DFT results

1. CuAg3Zn12 [P4/mmm]: r2SCAN plasma energy 8.55 eV, RMS Fermi velocity 12.8 ×10⁵ m/s, bulk resistivity × electron mean free path 9.34 ×10⁻¹⁶ Ω m², plasma frequency along the direction where it is lowest 8.33 eV, highest plasma frequency ω_p in any direction 8.66 eV, resistivity scaling figure of merit ρλ for the best axis 9.07 ×10⁻¹⁶ Ω m²
2. Sr3ZnAl3 [C2/m]: r2SCAN plasma energy 2.90 eV, RMS Fermi velocity 4.38 ×10⁵ m/s, bulk resistivity × electron mean free path 28.0 ×10⁻¹⁶ Ω m², plasma frequency along the direction where it is lowest 1.51 eV, highest plasma frequency ω_p in any direction 4.34 eV, resistivity scaling figure of merit ρλ for the best axis 13.2 ×10⁻¹⁶ Ω m²
3. LaMgFeAl2 [P4/mmm]: r2SCAN plasma energy 2.44 eV, RMS Fermi velocity 3.97 ×10⁵ m/s, bulk resistivity × electron mean free path 34.1 ×10⁻¹⁶ Ω m², plasma frequency along the direction where it is lowest 2.40 eV, highest plasma frequency ω_p in any direction 2.53 eV, resistivity scaling figure of merit ρλ for the best axis 34.1 ×10⁻¹⁶ Ω m²
4. SrRh2Si [Pmmn]: r2SCAN plasma energy 3.02 eV, RMS Fermi velocity 4.22 ×10⁵ m/s, bulk resistivity × electron mean free path 24.3 ×10⁻¹⁶ Ω m², plasma frequency along the direction where it is lowest 2.01 eV, highest plasma frequency ω_p in any direction 3.61 eV, resistivity scaling figure of merit ρλ for the best axis 18.3 ×10⁻¹⁶ Ω m²
5. Ti4Au3Sn2 [C2/m]: r2SCAN plasma energy 1.69 eV, RMS Fermi velocity 2.50 ×10⁵ m/s, bulk resistivity × electron mean free path 46.5 ×10⁻¹⁶ Ω m², plasma frequency along the direction where it is lowest 1.02 eV, highest plasma frequency ω_p in any direction 2.34 eV, resistivity scaling figure of merit ρλ for the best axis 26.4 ×10⁻¹⁶ Ω m²
6. Sc8As3Se4 [C2/m]: r2SCAN plasma energy 2.83 eV, RMS Fermi velocity 3.75 ×10⁵ m/s, bulk resistivity × electron mean free path 25.5 ×10⁻¹⁶ Ω m², plasma frequency along the direction where it is lowest 2.64 eV, highest plasma frequency ω_p in any direction 3.05 eV, resistivity scaling figure of merit ρλ for the best axis 23.0 ×10⁻¹⁶ Ω m²
7. Fe2RhCu [I4/mmm]: r2SCAN plasma energy 6.05 eV, RMS Fermi velocity 5.68 ×10⁵ m/s, bulk resistivity × electron mean free path 9.06 ×10⁻¹⁶ Ω m², plasma frequency along the direction where it is lowest 5.97 eV, highest plasma frequency ω_p in any direction 6.10 eV, resistivity scaling figure of merit ρλ for the best axis 8.66 ×10⁻¹⁶ Ω m²
8. Sc6C2AsSe3 [C2/m]: r2SCAN plasma energy 2.81 eV, RMS Fermi velocity 5.01 ×10⁵ m/s, bulk resistivity × electron mean free path 32.1 ×10⁻¹⁶ Ω m², plasma frequency along the direction where it is lowest 2.27 eV, highest plasma frequency ω_p in any direction 3.28 eV, resistivity scaling figure of merit ρλ for the best axis 24.8 ×10⁻¹⁶ Ω m²